Simulation summary

[r²SCAN] BiN2SnTi4 (space group P-6m2, hexagonal): atomic volume = 15 Å^3/atom
[LDA+U] CdF6NiRb2 (space group Fm-3m, cubic) (remark: not the ground state): atomic volume = 14 Å^3/atom